Computed values

formula  space group  system  functional  volume [Å^3/atom]
Li4NbO4  I4/m  at 16 GPa  DFT (PBE)  10
In4GaAlN6  Cm  -3.6% uniaxial strain along [100]  DFT (r2SCAN)  14